First-principles data

| Compound | Functional | Remark | Result |
|---|---|---|---|
| Pd3Sn on AlGaN2(000-1) | r2SCAN with HSE06 band edges | this method failed its lab check | electron barrier height 2.99 eV; hole barrier height 1.19 eV |
| CdS (0001̄)–NiSi interface | r2SCAN with HSE06 band edges | this method failed a lab check: a barrier's change between two contacts on one III–V crystal; this method failed a lab check: a barrier's change between two nitrides or other such compounds on Si or Ge | electron barrier height 0.59 eV; hole barrier height 1.58 eV |
| HfTe₂ (0001)/NaN₃ (011̄2) | r2SCAN+rVV10 with HSE06 band edges | this method failed a lab check: a barrier's change between two metals on one substrate | electron barrier height 4.31 eV; hole barrier height 0.93 eV |
| a-Ho₂O₃ gate dielectric on InP | r2SCAN with hybrid band edges | a learned potential made the glass; this method failed its lab check; 4f levels left out | electron barrier from InP into Ho₂O₃ 1.942 eV; hole barrier from InP into Ho₂O₃ 1.973 eV |
| a-ZrO₁.₂₂N₀.₅₂ gate dielectric on 4H-SiC | r2SCAN with hybrid band edges | a learned potential made the glass; this method failed a lab check: barrier for electrons | electron barrier from 4H-SiC into ZrO1.22N0.52 -0.39 eV |
| Si (100)–α-FeSi₂ interface, with interfacial Sb | r2SCAN with HSE06 band edges | this method failed its lab check | electron barrier height 0.68 eV; hole barrier height 0.44 eV |
| a-P₀.₉Y₀.₁O₂.₄ gate dielectric on GaN | r2SCAN with hybrid band edges | a learned potential made the glass; this method failed a lab check: barrier for electrons | electron barrier from GaN into P₀.₉Y₀.₁O₂.₄ 4.831 eV |
| Pm-3m YAg(110) on Pbcn MgTe2O5(001) | r2SCAN+rVV10 with HSE06 band edges | this method failed a lab check: a barrier's change between two metals on one substrate | electron barrier height 1.43 eV; hole barrier height 1.84 eV |
| Ti₂AlC (0001)/cubic CdSe (110) | r2SCAN+rVV10 with HSE06 band edges | this method failed a lab check: a barrier's change between two metals on one substrate | electron barrier height -0.15 eV; hole barrier height 1.54 eV |
| WN (101̄0)/InN (101̄0) | r2SCAN+rVV10 with HSE06 band edges | this method failed a lab check: a barrier's change between two metals on one substrate | electron barrier height -0.95 eV; hole barrier height 1.64 eV |
| AlGaAs₂ (110)–Sc₃Si₅ interface | r2SCAN with HSE06 band edges | this method failed a lab check: a barrier's change between two contacts on one III–V crystal; this method failed a lab check: a barrier's change between two nitrides or other such compounds on Si or Ge | electron barrier height 0.77 eV; hole barrier height 0.97 eV |
| Si (110)–GdSi₂ interface, with interfacial Cl | r2SCAN with HSE06 band edges | this method failed its lab check; 4f levels left out | electron barrier height 0.74 eV; hole barrier height 0.38 eV |